Computed values

compound	symmetry	case	experimental value	functional	net magnetic moment μ [μ_B/atom]
TiCoGe	P-62m	-	-	MS1	0.38
NiCN2	Cmcm	-	-	r²SCAN	0.00
Co₂Ni₂SnSi	Pmc2₁	-	-	r²SCAN	0.43
V₄O₅	I4/m	at the lattice parameters of Ti₄O₅	-	PBEsol	0.52
MnPd2In	Fm-3m	+1% biaxial strain in the (001) plane	-	SCAN+rVV10	1.10
RbReO₃Cl	P2₁/m	-	-	LDA	0.00
Ni5Cu3	Cmmm	-	-	PBEsol	0.22
RhCo₂Ni₈	C2/m	-	-	WC	0.84
V2IrNi2Si4	P3m1	-2% uniaxial strain along [0001]	-	vdW-DF-C09	0.16
Hf2VS2Se4	Cm	on the lattice of Hf2TaS2Se4	-	rev-vdW-DF2	0.12
Y3Fe2Au	P4/mmm	on the lattice of Y3Ru2Au	-	PBEsol	0.41
Ir₂CoZn	C2/m	parallel spin alignment	-	LDA	0.14
FeRuPt₄Ni₄	P4mm	biaxially strained by -0.75% in the (110) plane	-	r²SCAN	0.77
ReWS₃Se	P3m1	-	-	r2SCAN-L	0.14
Mn₂IrCo₂PtAl₂	P-4m2	-	-	PBEsol+SOC	1.12
KFeSe₂	C2/c	biaxially strained by -0.75% in the (001) plane	-	PBEsol	0.00
AgFe₂SbTe₄	Aem2	biaxially strained by +2.4% in the (001) plane	-	mBEEF	0.05
Co₄Ga	I4/m	FM	-	PBEsol	1.05
USiS	P4/nmm	+2.4% (001) biaxial strain, out-of-plane dimension fixed	-	TM	0.62
NbCo6Ti5	Cmmm	-	-	mBEEF	0.56
GdSc₂ZnN	P4/mmm	-	-	LDA+U+SOC	1.48
L21 FeCo₂Ga	-	-	saturation moment per atom 1.29 μB (at 4.2 or 5 K)	r²SCAN	1.29
La₂CoCrO₆	R-3	-	-	PBEsol	0.30
Ti₂SiCrC₄	P3m1	at the lattice parameters of Ti₂SiMoC₄	-	LDA	0.22